First-principles data

KLaTi$_2$O$_6$ in Fm$\bar{3}$m, No. 225, on the lattice of KLaHf2O6; r2SCAN; shear modulus (Hill average) 71.36 GPa; Young's modulus (Hill average) 169.9 GPa; elastic constant C11 161.4 GPa; elastic constant C12 56.34 GPa; elastic constant C44 87.61 GPa
CoAg$_2$Cu in P$\bar{6}$m2, No. 187; PET-OMat-S (machine-learned potential); shear modulus (Hill average) 36.25 GPa; Young's modulus (Hill average) 98.63 GPa; elastic constant C11 175.4 GPa; elastic constant C12 108.2 GPa; elastic constant C13 77.59 GPa; elastic constant C33 183.8 GPa